Simulation summary

Within GLLB-SC, hafnium titanate (I4$_{1}$md, tetragonal) is found to have a direction-averaged hole mass m$_{h}$ (harmonic mean) of 2.374 m0.

Nb substituting for W (site 2 of 4) in W2SeTe3 (Pm) (12.5% Nb) was studied in r²SCAN+D3(BJ), where its unit-cell edge length a equals 6.300 Å, its length of lattice vector b equals 3.416 Å, its lattice parameter c equals 13.95 Å, its average nearest-neighbor distance at the 8-coordinate dopant site equals 2.816 Å and its per-atom volume change ΔV/V$_{0}$ equals 0.200 %.

an AlIn$_{2}$N$_{4}$Sc(010) slab (Cm, monoclinic) (8.5 Å thick layer) was studied in HSE06, where its theoretical direct band gap equals 2.186 eV.

AlNi$_{6}$Si (P4/mmm, tetragonal) was studied in PBE, where its unit-cell edge length a equals 3.539 Å, its lattice parameter c equals 7.063 Å, its mass per unit volume equals 7.643 g/cm^3, its mean nearest-neighbor separation equals 2.474 Å and its mean Al–neighbor distance (12 nearest neighbors) equals 2.525 Å.

The (001) surface plane of bridgmanite (magnesium metasilicate) (Pnma, orthorhombic) (7.1 Å thick layer) was studied in PBEsol (remark: doubtful: it includes the strain energy of another functional's geometry), where its specific surface energy equals 1.66 J/m2.

The $\mathrm{Mn_{Mo}}$ defect (site 1 of 3) in Al$_{2}$C$_{4}$Mo$_{3}$Ti$_{3}$ (P3m1, trigonal) (Mn doping level: 16.7%) was studied in PBE, where its unit-cell edge length a equals 3.051 Å, its lattice parameter c equals 18.46 Å, its average nearest-neighbor distance at the 3-coordinate dopant site equals 1.939 Å and its per-atom volume change ΔV/V$_{0}$ equals -1.111 %.

tin(II) sulfide (Pnma, orthorhombic) was studied in HSE06, where its theoretical energy band gap equals 1.06 eV. When it is measured, the band gap is 1.09 eV (Pnma).

Within MS2, the $\mathrm{Ge_{Al}}$ defect (next to 1 As and 3 P) in Al$_{2}$AsP (R3m, rhombohedral) (1 out of 14) is found to have a total spin magnetic moment of the cell of 1 μB and a maximum site-projected spin moment of 0.133 μB.

a HgMg$_{3}$O$_{6}$Zn$_{2}$(100) slab (C2, monoclinic) (14.7 Å thick layer) was studied in PET-OMAD-S+D3(BJ) (machine-learned potential), where its specific surface energy equals 1.46 J/m2.

a HfN$_{2}$Zr(110) slab (P4/mmm, tetragonal) (4.5 Å thick layer) was studied in PBEsol, where its specific surface energy equals 1.69 J/m2.

PdPt2Ni3Ge2Si (Pm) was studied in PBEsol, where its DOS within ~0.4 eV of E$_{F}$ equals 0.275 states/eV per atom and its mixing enthalpy with respect to Pm Pt$_{3}$Ni$_{3}$Ge$_{2}$Si and Pm Pd$_{3}$Ni$_{3}$Ge$_{2}$Si equals -10.74 meV/atom.

a selenium(110) slab (Pbam, orthorhombic) (7.2 Å thick layer) was studied in r²SCAN+D4 (remark: doubtful: it includes the strain energy of another functional's geometry), where its specific surface energy equals 0.11 J/m2. In experiments on Se (P3121), the mean surface energy is 0.291 J/m² (sessile drop).

Within PBE+D3(BJ), NbSSe (R3m) is found to have a DOS within ~0.2 eV of E$_{F}$ of 0.885 states/eV per atom and an average v$_{F}$ of 2.319 10⁵ m/s.

Within r²SCAN+D3(BJ), the (010) surface of monoclinic KO3Cl (P21/m) (16.8 Å film) is found to have a valence band maximum below the vacuum level of 7.00 eV.

Within PBEsol, Na$_{2}$Pt (P6$_{3}$/mmc, hexagonal) is found to have a V/N of 20.5 A^3/atom.

Si substituting for N (site 1 of 3) in YSc4N5 (R-3m) (1 in 15) was studied in PBEsol, where its unit-cell edge length a equals 3.251 Å, its lattice parameter c equals 40.17 Å, its average nearest-neighbor distance at the 6-coordinate dopant site equals 2.546 Å and its per-atom volume change ΔV/V$_{0}$ equals 4.030 %.